Simulation summary

Ba2TaNbO5N in P4/nmm by r2SCAN => surface energy of the lowest termination of the easiest face 0.64 J/m², work function of the lowest termination of the easiest face 0.99 eV